r2SCAN+rVV10 gives an F atom (bonded to 3 Ru of the surface; one of 2 alike) of reacted XeF2 (split into Xe (on Ru) and 2 × F (on Ru)) on uncovered (0001) face of ruthenium (coverage = 0.99/nm2) (remark: other products may be lower) a minimum F–Ru bond distance to the substrate of 2.24 Å, a longest F–Ru(surf) bond length of 2.28 Å and a height z (z = 0 at the top heavy atom of the adsorbate-free surface) of 1.6 Å.